DFT results

gold aluminum telluride AuAlTe2 (I-42d)
functional: r²SCAN+rVV10
enthalpy of formation: -0.30 eV atom⁻¹